{"formula": "amorphous In-Ga-Zn oxide (In:Ga:Zn = 2:1:3)", "case": "O atom (neighbours In at 2.15 Å (which has 6 O), In at 2.18 Å (6 O), In at 2.22 Å (6 O), In at 2.28 Å (5 O)), defect-free, quenched sample 3, 1 eV broadening, energy scale calibrated to ZnO's measured peak", "xc": "r2SCAN with a full core hole", "remark": "such values missed their lab check; a learned potential made the glass", "oxygen K-edge XAS onset (0.25 Mb cross-section threshold) [eV]": 531.66, "O K-edge absorption centroid position in the 528–548 eV window [eV]": 538.38, "position of the 1st of 5 absorption peaks at the O K edge [eV]": 533.1, "photon energy of O K-edge absorption peak 2 of 5 [eV]": 535.3, "energy of the 3rd of 5 peaks in the O K-edge XAS spectrum [eV]": 538.0, "O K-edge NEXAFS peak position (4th of 5) [eV]": 540.1}
{"formula": "amorphous oxide of In and Ga in the atomic ratio 2:1", "case": "O atom (neighbours In at 2.12 Å (which has 5 O), In at 2.13 Å (5 O), Ga at 2.20 Å (5 O), In at 2.38 Å (6 O); 2.22 Å from the defect) at an O vacancy (charge +2; the missing O was bonded to 4 In; nearest metals In at 2.2 Å, In at 2.3 Å, In at 2.3 Å, In at 2.5 Å and In at 3.6 Å), 1 eV broadening applied, energy calibrant: measured ZnO peak", "xc": "r2SCAN with half a core hole", "remark": "such values missed their lab check; a learned potential made the glass", "oxygen K-edge XAS onset (0.25 Mb cross-section threshold) [eV]": 531.16, "O K-edge absorption centroid position in the 528–548 eV window [eV]": 538.17, "position of the 1st of 3 absorption peaks at the O K edge [eV]": 534.5, "photon energy of O K-edge absorption peak 2 of 3 [eV]": 538.1, "energy of the 3rd of 3 peaks in the O K-edge XAS spectrum [eV]": 543.8}
{"formula": "amorphous Ga-Zn oxide (Ga:Zn = 1:2)", "case": "O atom (neighbours Zn at 1.93 Å (which has 4 O), Zn at 2.02 Å (4 O), Zn at 2.04 Å (4 O), Ga at 2.11 Å (5 O)), defect-free, quenched sample 7, rearranged to a lower form, 1 eV broadening, energy scale calibrated to ZnO's measured peak", "xc": "r2SCAN with a full core hole", "remark": "such values missed their lab check; a learned potential made the glass", "oxygen K-edge XAS onset (0.25 Mb cross-section threshold) [eV]": 531.62, "O K-edge absorption centroid position in the 528–548 eV window [eV]": 538.70, "position of the 1st of 4 absorption peaks at the O K edge [eV]": 533.3, "photon energy of O K-edge absorption peak 2 of 4 [eV]": 536.8, "energy of the 3rd of 4 peaks in the O K-edge XAS spectrum [eV]": 539.6, "O K-edge NEXAFS peak position (4th of 4) [eV]": 542.1}
{"formula": "low-density a-InGaZnO4 (ρ = 5.24 g/cm³)", "case": "O atom (neighbours Ga at 1.82 Å (which has 4 O), Zn at 1.98 Å (5 O), In at 2.08 Å (5 O)), quenched sample no. 7, free of defects, convolved with a 1 eV broadening function, energies calibrated on the observed peak of ZnO", "xc": "r2SCAN with a full core hole", "remark": "such values missed their lab check; a learned potential made the glass", "oxygen K-edge XAS onset (0.25 Mb cross-section threshold) [eV]": 531.53, "O K-edge absorption centroid position in the 528–548 eV window [eV]": 538.71, "position of the 1st of 3 absorption peaks at the O K edge [eV]": 534.9, "photon energy of O K-edge absorption peak 2 of 3 [eV]": 537.4, "energy of the 3rd of 3 peaks in the O K-edge XAS spectrum [eV]": 542.7}